{"formula": "Tm2SiI2", "sg": "R-3m", "xc": "r2SCAN+rVV10", "remark": "4f levels left out", "energy above the convex hull [meV/atom]": 0.0, "volumetric mass density [g cm⁻³]": 6.65, "E_form (SOC) [eV/atom]": -1.290}
{"formula": "MnPt3Zn", "sg": "C2/c", "xc": "DFT-r2SCAN", "magnetic moment [Bohr magnetons per atom]": 0.00}
{"formula": "Sr3Fe2PdO9", "sg": "P-3m1", "xc": "r2SCAN+U", "remark": "metallic, and in good metals electrons carry most of the heat", "bulk modulus divided by modulus of rigidity": 1.83, "P-wave velocity V_P [km s⁻¹]": 6.80, "shear wave velocity [km s⁻¹]": 3.82, "average sound velocity [km s⁻¹]": 4.25, "T_Debye [K]": 558, "lower limit of lattice thermal conductivity [W m⁻¹ K⁻¹]": 1.6}
{"formula": "Sc3Hf2Si4", "sg": "P41212", "xc": "DFT-r2SCAN", "D(E_F) [per eV per atom]": 0.61}
{"formula": "KYb(NH2)4", "sg": "C2/c", "xc": "DFT-r2SCAN", "calculated band gap [eV]": 0.79}
{"formula": "InZrF5", "sg": "C2/c", "xc": "DFT-HSE06", "calculated band gap [eV]": 4.31}
{"formula": "Sc5CoIr4", "sg": "P4/mmm", "xc": "DFT-r2SCAN", "average Bader volume per Sc atom [Å^3]": 9.7, "average Bader volume per Co atom [Å^3]": 19.8, "average Bader volume per Ir atom [Å^3]": 23.9}
{"formula": "AgCr4SnSe8", "sg": "F-43m", "xc": "DFT-r2SCAN", "Ag 4d partial density of states at the Fermi level per eV per Ag atom": 0.021, "Cr 3d partial density of states at the Fermi level per eV per Cr atom": 0.34, "Sn 5s partial density of states at the Fermi level per eV per Sn atom": 0.53, "Sn 5p partial density of states at the Fermi level per eV per Sn atom": 0.075, "Se 4p partial density of states at the Fermi level per eV per Se atom": 0.17}
{"formula": "Y2HfZrAs4", "sg": "P2/m", "xc": "DFT-r2SCAN", "L* (CIELAB colour)": 65, "CIELAB a*": -1, "b* coordinate in CIELAB colour space": -4, "chroma C*": 5}
{"formula": "Zr2Mn4Al3C3", "sg": "C2/c", "xc": "DFT-r2SCAN", "average Bader volume per Zr atom [Å^3]": 13.5, "average Bader volume per Mn atom [Å^3]": 11.8, "average Bader volume per Al atom [Å^3]": 15.4, "average Bader volume per C atom [Å^3]": 10.7}
{"formula": "K3NaMg2Cl8", "sg": "P-3m1", "xc": "r2SCAN+rVV10", "closest Mg–Cl contact distance [Å]": 2.27, "closest Na–Cl contact distance [Å]": 2.67, "closest K–Cl contact distance [Å]": 2.94}
{"formula": "Ti2Ir2Cu2GaAl", "sg": "P-4m2", "xc": "DFT-r2SCAN", "total DOS at the Fermi energy calculated with SOC [per eV per atom]": 0.83}
{"formula": "Cs5H3I2", "sg": "C2/m", "xc": "r2SCAN+rVV10", "average volume per atom [Å^3/atom]": 41.4}
{"formula": "W4Cr5", "sg": "I4/mmm", "xc": "DFT-r2SCAN", "n(W 5d) per atom summed over filled states": 5.0, "tungsten 5d band centre (filled states only, Fermi level at zero) [eV]": -2.98, "n(Cr 3d) per atom summed over filled states": 5.0, "chromium 3d band centre (filled states only, Fermi level at zero) [eV]": -2.35}
{"formula": "K3NpTi2Se6", "sg": "C2/m", "xc": "r2SCAN+rVV10", "energy above the convex hull [meV/atom]": 28, "atomization energy per atom [eV/atom]": 4.35, "volumetric mass density [g cm⁻³]": 4.90, "E_form (SOC) [eV/atom]": -1.515}
{"formula": "Cs2GeP4O13", "sg": "P-1", "xc": "DFT-r2SCAN", "r²SCAN energy gap without spin-orbit interaction [eV]": 5.35}
{"formula": "Fe5IrAl6", "sg": "Cmmm", "xc": "DFT-r2SCAN", "modulus of rigidity [GPa]": 91.7, "modulus of elasticity [GPa]": 229, "transverse contraction ratio": 0.25, "volumetric mass density [g cm⁻³]": 6.88, "hydrostatic bulk modulus [GPa]": 151, "A^U": 0.45}
{"formula": "Mg5Pd6Au", "sg": "Immm", "xc": "DFT-r2SCAN", "D(E_F) [per eV per atom]": 0.20}
{"formula": "Ag2HgMnCl6", "sg": "R3", "xc": "r2SCAN+U+rVV10", "modulus of the Mn atomic spin moment with SO coupling [Bohr magnetons]": 4.44}
{"formula": "Sr2CaIn2Bi4", "sg": "C2/m", "xc": "r2SCAN+rVV10", "Im ε_inter at ħω = 0.5 eV": 7.3, "Im ε_inter at ħω = 0.75 eV": 9.5, "Im ε_inter at ħω = 1 eV": 11, "Im ε_inter at ħω = 1.25 eV": 10, "Im ε_inter at ħω = 1.5 eV": 11, "Im ε_inter at ħω = 2 eV": 14}
{"formula": "La2SnO5", "sg": "Pbam", "xc": "DFT-r2SCAN", "bulk modulus divided by modulus of rigidity": 2.32, "P-wave velocity V_P [km s⁻¹]": 5.90, "shear wave velocity [km s⁻¹]": 3.09, "average sound velocity [km s⁻¹]": 3.45, "T_Debye [K]": 430, "lower limit of lattice thermal conductivity [W m⁻¹ K⁻¹]": 1.2}
{"formula": "Sr2Pa2O5Se2", "sg": "I4/mmm", "xc": "DFT-r2SCAN", "ab-plane effective electron mass [m_0]": 8.4}
{"formula": "Mg2B24C", "sg": "P-4n2", "xc": "DFT-r2SCAN", "hydrostatic pressure coefficient of the energy gap [meV/GPa]": -0.6, "calculated band gap volume deformation potential [eV]": 0.12, "calculated dE_g^dir/d ln V [eV]": 0.32, "hydrostatic bulk modulus [GPa]": 215}
{"formula": "YCu9In2", "sg": "R-3m", "xc": "DFT-r2SCAN", "unscreened intraband plasma energy [eV]": 4.77, "minimum unscreened plasma energy over polarizations [eV]": 4.50, "lowest bulk plasmon energy [eV]": 12.44, "negative of the ratio of the real to the imaginary part of the permittivity at 633 nm": 0.66, "total solar absorptance of an opaque surface [%]": 28, "fraction of daylight transmitted by a 10-nm-thick film [%]": 26}